crystal; system; method; E(ε) − E(0) [meV per atom]; uniaxial tensile stress (negative in compression) [GPa]
lanarkite-type dilead molybdate; +2% [100] uniaxial strain; DFT (PBEsol); 0.965; 1.106